DFT results

Within r²SCAN, tetragonal Mg1 Ru2 V1 (No. 123) is found to have an EFG tensor eigenvalue V_zz for Mg of 0.31 ×10²¹ V/m², an asymmetry parameter of the electric field gradient at Mg of 0.00, a Mg quadrupolar coupling magnitude of 1.51 MHz, a highest-frequency Mg NQR line of 0.454 MHz, an EFG tensor eigenvalue V_zz for V of 1.14 ×10²¹ V/m² and an asymmetry parameter of the electric field gradient at V of 0.00.
SrCrSn(PO4)3 (R-3) was studied in r2SCAN+U, where its EFG tensor eigenvalue V_zz for Cr equals -0.30 ×10²¹ V/m², its asymmetry parameter of the electric field gradient at Cr equals 0.00, its Cr quadrupolar coupling magnitude equals 1.09 MHz, its highest-frequency Cr NQR line equals 0.544 MHz, its EFG tensor eigenvalue V_zz for Sn equals -1.27 ×10²¹ V/m² and its asymmetry parameter of the electric field gradient at Sn equals 0.00.
Within r2SCAN+U+rVV10, C3H7CoNO7 (P212121) is found to have an EFG tensor eigenvalue V_zz for N of 8.83 ×10²¹ V/m², an asymmetry parameter of the electric field gradient at N of 0.13, a N quadrupolar coupling magnitude of 4.36 MHz, a highest-frequency N NQR line of 3.42 MHz, an EFG tensor eigenvalue V_zz for Co of 10.4 ×10²¹ V/m² and an asymmetry parameter of the electric field gradient at Co of 0.22.
rhombohedral As1 Ba8 Pd3 (No. 166) was studied in r2SCAN+rVV10, where its EFG tensor eigenvalue V_zz for As equals 2.70 ×10²¹ V/m², its asymmetry parameter of the electric field gradient at As equals 0.00, its As quadrupolar coupling magnitude equals 20.3 MHz and its highest-frequency As NQR line equals 10.2 MHz.
Co(NH3)6(SeCN)Cl2 (C2/m) was studied in r2SCAN+rVV10, where its EFG tensor eigenvalue V_zz for C equals -3.26 ×10²¹ V/m², its asymmetry parameter of the electric field gradient at C equals 0.04, its EFG tensor eigenvalue V_zz for Se equals 57.7 ×10²¹ V/m² and its asymmetry parameter of the electric field gradient at Se equals 0.01.
monoclinic Au5 Ga2 Ge2 (No. 12) was studied in r²SCAN, where its EFG tensor eigenvalue V_zz for Ga equals -4.26 ×10²¹ V/m², its asymmetry parameter of the electric field gradient at Ga equals 0.16, its Ga quadrupolar coupling magnitude equals 17.6 MHz, its highest-frequency Ga NQR line equals 8.83 MHz, its EFG tensor eigenvalue V_zz for Ge equals -5.75 ×10²¹ V/m² and its asymmetry parameter of the electric field gradient at Ge equals 0.12.
Within r²SCAN, tetragonal Ir5 La2 P2 (No. 123) is found to have an EFG tensor eigenvalue V_zz for P of 5.58 ×10²¹ V/m² and an asymmetry parameter of the electric field gradient at P of 0.00.
CaAgScSe3 (Cmcm) was studied in r²SCAN, where its EFG tensor eigenvalue V_zz for Ag equals 4.03 ×10²¹ V/m², its asymmetry parameter of the electric field gradient at Ag equals 0.23, its EFG tensor eigenvalue V_zz for Ca equals 1.27 ×10²¹ V/m², its asymmetry parameter of the electric field gradient at Ca equals 0.74, its Ca quadrupolar coupling magnitude equals 1.25 MHz and its highest-frequency Ca NQR line equals 0.252 MHz.
Within r²SCAN, Sc2PdSi3 (P6/mmm) is found to have an EFG tensor eigenvalue V_zz for Pd of 3.83 ×10²¹ V/m², an asymmetry parameter of the electric field gradient at Pd of 0.00, a Pd quadrupolar coupling magnitude of 61.1 MHz, a highest-frequency Pd NQR line of 18.3 MHz, an EFG tensor eigenvalue V_zz for Si of -1.62 ×10²¹ V/m² and an asymmetry parameter of the electric field gradient at Si of 0.06.
Within r²SCAN, tetragonal Ga1 Y3 Zn2 (No. 123) is found to have an EFG tensor eigenvalue V_zz for Zn of 0.90 ×10²¹ V/m², an asymmetry parameter of the electric field gradient at Zn of 0.00, a Zn quadrupolar coupling magnitude of 2.65 MHz, a highest-frequency Zn NQR line of 0.794 MHz, an EFG tensor eigenvalue V_zz for Ga of -3.00 ×10²¹ V/m² and an asymmetry parameter of the electric field gradient at Ga of 0.00.
Within r²SCAN, monoclinic Bi6 O16 P2 Ti1 (No. 5) is found to have an EFG tensor eigenvalue V_zz for Ti of -12.2 ×10²¹ V/m², an asymmetry parameter of the electric field gradient at Ti of 0.12, a Ti quadrupolar coupling magnitude of 72.8 MHz, a highest-frequency Ti NQR line of 15.6 MHz, an EFG tensor eigenvalue V_zz for P of -3.96 ×10²¹ V/m² and an asymmetry parameter of the electric field gradient at P of 0.90.
Within r2SCAN+U+rVV10, Na2Mn3Br6Cl2 (R-3m) is found to have an EFG tensor eigenvalue V_zz for Cl of -3.00 ×10²¹ V/m², an asymmetry parameter of the electric field gradient at Cl of 0.00, a Cl quadrupolar coupling magnitude of 5.93 MHz and a highest-frequency Cl NQR line of 2.96 MHz.
Within r²SCAN, monoclinic Cu1 Li1 O6 P2 (No. 15) is found to have an EFG tensor eigenvalue V_zz for Li of -0.157 ×10²¹ V/m², an asymmetry parameter of the electric field gradient at Li of 0.47, a Li quadrupolar coupling magnitude of 0.152 MHz, a highest-frequency Li NQR line of 0.079 MHz, an EFG tensor eigenvalue V_zz for Cu of -8.56 ×10²¹ V/m² and an asymmetry parameter of the electric field gradient at Cu of 0.76.
Within r²SCAN, tetragonal Cs2 H6 Mn1 Rb1 (No. 139) is found to have an EFG tensor eigenvalue V_zz for Cs of 1.69 ×10²¹ V/m², an asymmetry parameter of the electric field gradient at Cs of 0.00, a Cs quadrupolar coupling magnitude of 0.140 MHz, a highest-frequency Cs NQR line of 0.030 MHz, an EFG tensor eigenvalue V_zz for Rb of -2.40 ×10²¹ V/m² and an asymmetry parameter of the electric field gradient at Rb of 0.00.
Within r2SCAN+U+rVV10, Rb3Ag2NiCl8 (P-3m1) is found to have an EFG tensor eigenvalue V_zz for Ag of -10.9 ×10²¹ V/m², an asymmetry parameter of the electric field gradient at Ag of 0.00, an EFG tensor eigenvalue V_zz for Ni of 0.27 ×10²¹ V/m², an asymmetry parameter of the electric field gradient at Ni of 0.00, a Ni quadrupolar coupling magnitude of 1.07 MHz and a highest-frequency Ni NQR line of 0.536 MHz.
Within r²SCAN, tetragonal As2 F12 Sr1 (No. 122) is found to have an EFG tensor eigenvalue V_zz for Sr of -1.73 ×10²¹ V/m², an asymmetry parameter of the electric field gradient at Sr of 0.00, a Sr quadrupolar coupling magnitude of 12.7 MHz, a highest-frequency Sr NQR line of 2.12 MHz, an EFG tensor eigenvalue V_zz for As of 5.97 ×10²¹ V/m² and an asymmetry parameter of the electric field gradient at As of 0.09.